Calculated properties

## VMoO5 (vanadyl molybdate) [P4/n]
DFT-PBEsol results
frontier d bandwidth Wd: 0.78 eV
dominant hopping parameter t for the frontier d bands: 0.094 eV
dimensionality of the network of ions linked by large transfer integrals: 2
energy spread of the frontier d-orbital levels: 0.00 eV

## MgV2O5 [Cmcm], bands: r2scan
DFT (r2SCAN) results
frontier d bandwidth Wd: 1.06 eV
dominant hopping parameter t for the frontier d bands: 0.102 eV
dimensionality of the network of ions linked by large transfer integrals: 2
energy spread of the frontier d-orbital levels: 0.00 eV

## K2AgF4 (potassium tetrafluoroargentate(II)) [P21/c], bands: r2scan
DFT (r2SCAN) results
frontier d bandwidth Wd: 0.46 eV
dominant hopping parameter t for the frontier d bands: 0.076 eV
dimensionality of the network of ions linked by large transfer integrals: 1
energy spread of the frontier d-orbital levels: 0.00 eV

## AgCO3 [Pmn21]
DFT-PBEsol results
frontier d bandwidth Wd: 1.65 eV
dominant hopping parameter t for the frontier d bands: 0.196 eV
dimensionality of the network of ions linked by large transfer integrals: 2
energy spread of the frontier d-orbital levels: 0.00 eV

## Li2CuO2 [C2/m]
DFT-PBEsol results
frontier d bandwidth Wd: 1.13 eV
dominant hopping parameter t for the frontier d bands: 0.118 eV
dimensionality of the network of ions linked by large transfer integrals: 1
energy spread of the frontier d-orbital levels: 0.00 eV